## SrBiCuS2Se in Cmcm
PET-OMat-S (machine-learned potential) results
K_0: 44 GPa